Computed values

We ran HSE on a NiAs-type IrSb(11-20) slab (8.0-Å-thick slab) and found that its E_vac − EF is 5.10 eV.
We ran SOGGA on the W_Nb defect in Nb2Cr3Fe (R-3m) (substituted fraction x = 1/8) and found that its DOS near EF (about ±0.4 eV) is 1.226 states/eV per atom, its spin polarization near the Fermi level is 7.64 %, its total magnetic moment per cell is 8.862 μB and its largest local spin magnetic moment μ_spin is 1.452 μB.
When Sc3IrO7 (C2221) is calculated with GGA-PBEsol (remark: not the ground state), the DOS near EF (about ±0.4 eV) is 0.390 states/eV per atom, the spin polarization near the Fermi level is -13.34 % and the largest local spin magnetic moment μ_spin is 0.764 μB.
When the C_P defect (5-fold site) in orthorhombic WP2 (with 4.17% carbon) is calculated with GGA-PBEsol, the DOS near EF (about ±0.4 eV) is 0.202 states/eV per atom.
When Ni9GeSb2 (P4/mmm) is calculated with PET-OMat-S (machine-learned potential), the formation energy is -0.18 eV per atom.
When the V_Pb[0] defect (next to 4 S and 2 Se) in ordered PbS0.75Se0.25 (P-1) (supercell of 32 atoms) is calculated with r²SCAN, the average displacement of first-nearest-neighbor atoms away from the defect site is 0.127 Å and the largest host-atom relaxation distance is 0.219 Å.
We ran DFT-LDA on Mg7In4Sn (P-3m1) and found that its DOS near EF (about ±0.4 eV) is 0.349 states/eV per atom.
We ran GGA-PBEsol on a Ni2AgCuAl6(11-20) slab (P3m1) (4.1-Å-thick slab) and found that its E_surf is 1.43 J/m².
We ran EAM (force field) on a Cu3Al(11-20) slab (P3m1) (5.3-Å-thick slab) and found that its E_surf is 1.42 J/m².
We ran GGA-PBEsol on the I_Te defect (site 1 of 2) in SrCa5Te6 (C2/m) (substituted fraction x = 1/18) (remark: doubtful) and found that its substitutional energy is 0.31 eV.
When the V_Hf[0] defect (next to 3 Se and 3 Te) in a sheet of Hf2PtSe3Te3 (supercell of 27 atoms) is calculated with GGA-PBEsol (remark: doubtful), the E_vac − EF is 5.31 eV.
We ran MS-B86bl on Ta3VN4 (P-6m2) and found that its calculated energy separation between the highest filled and lowest empty states is 0.000 eV.
When the Pd_Ag defect (next to 8 Ca) in Ca6IrAg5 (C2/m) (substituted fraction x = 1/15) is calculated with r²SCAN+SOC (remark: doubtful: it includes the strain energy of another functional's geometry), the substitutional energy is -0.79 eV.
When the Zr_Hf defect (next to 4 C and 2 N) in Hf2NbCN2 (I4mm) (substituted fraction x = 1/10) is calculated with SCAN (remark: doubtful: it includes the strain energy of another functional's geometry), the substitutional energy is 0.12 eV.
When a KOsF6(11-20) slab (R-3) (11.3-Å-thick slab) is calculated with vdW-DF-C09, the net magnetic moment μ is 0.38 μB per atom.
When the (11-20) surface of Ge3SeTe2 (P3m1) (6.1 Å film) is calculated with GGA-PBEsol, the electron affinity is 4.36 eV.
When a BaCa2P2(10-11) slab (P-3m1) (10.8-Å-thick slab) is calculated with GGA-PBEsol, the electron affinity is 1.87 eV.
We ran GGA-PBEsol on the N_C defect (site 2 of 4) in Nb2W5C7 (P-6m2) (with 3.57% nitrogen) and found that its DOS near EF (about ±0.4 eV) is 0.319 states/eV per atom.
We ran GGA-PBEsol on the (100) surface of Ni3Al2 (Fdd2) (4.2 Å film) and found that its E_vac − EF is 4.75 eV.
When a Sc3Pd2Cu(110) slab (P4/mmm) (4.6-Å-thick slab) is calculated with r²SCAN+D3(BJ), the DOS near EF (about ±0.2 eV) is 0.862 states/eV per atom.
We ran r²SCAN on a CoCu4Al5(010) slab (C2/m) (4.0-Å-thick slab) and found that its DOS near EF (about ±0.2 eV) is 0.357 states/eV per atom, its spin polarization near the Fermi level is 22.38 % and its largest local spin magnetic moment μ_spin is 1.373 μB.
When the V_Ru[0] defect (next to 2 Ge, 2 Mo, 4 Ru and 6 Si) in Mo2Ru3Si3Ge2 (P2/m) (30-atom supercell, elemental reference states) is calculated with PET-OMat-S (machine-learned potential), the formation energy E_f is 1.77 eV.
When a neutral Hf vacancy (site 2 of 2) in TiHf2NbO8 (P1) (36-atom cell) is calculated with HISS, the total magnetic moment per cell is 1 μB and the largest local spin magnetic moment μ_spin is 0.708 μB.
When the V_Ba[0] defect in BaZn3Ga4 (P4/mmm) (supercell of 32 atoms) is calculated with HSE, the DOS near EF (about ±0.4 eV) is 0.351 states/eV per atom.